First-principles data

When a neutral silicon antisite on the silver site (SiAg) (site 4 of 4) in CaAg$_4$Al$_8$Si (space group P4mm, #99) (28 atoms/cell) is calculated with DFT-r2SCAN, the average outward relaxation of the first-neighbor shell around the defect is -0.033 angstrom and the largest displacement of a host atom is 0.073 angstrom.